First-principles data

PBEsol predicts that WRu2Cu [Fm-3m] (remark: without LO-TO splitting) has a highest zone-center phonon of 227 cm⁻¹.

MACE-MPA-0 (machine-learned potential) predicts that BaSrCrTaO6 [F-43m, cubic] (P = 8 GPa) (remark: not the ground state; without LO-TO splitting) has a highest zone-center phonon of 845 cm⁻¹.